First-principles data

r2SCAN+rVV10 run on a free-standing (001) film of 6 cation layers cut from monoclinic (P21/c) Hf0.5Zr0.5O2, Hf and Zr in alternate planes, 2×1 cell, bare, doped with 2 Sm for Hf and 1 O vacancy per 53 Å² cell, dopants in the outermost cation layer at the face with the lower vacuum level before doping (remark: this method missed its lab check; includes a rearrangement of a face with the dopants in the middle) finished: segregation energy from the film center, negative if favorable = -0.831 eV per Sm
r2SCAN on r2SCAN+rVV10 geometries run on a free-standing (101) film of 6 cation layers cut from anatase (I41/amd) TiO2, 2×1 cell, bare, doped with 2 Sm for Ti and 1 O vacancy per 39 Å² cell, dopants in the outermost cation layer (remark: the same calculation in r2SCAN+rVV10 missed its lab check) finished: segregation energy from the film center, negative if favorable = -0.317 eV per Sm
one-shot HSE06 on r2SCAN+rVV10 orbitals and geometries run on free-standing ZrO2 slab (parent phase: monoclinic P21/c, orientation: (-111), cation layers: 6), bare slab, 2 Sm_Zr + 1 V_O per 44 Å² cell, Sm in the 2nd cation layer (remark: the same calculation in r2SCAN+rVV10 missed its lab check; includes a move of the O vacancy to the surface) finished: segregation energy from the film center, negative if favorable = -0.506 eV per Sm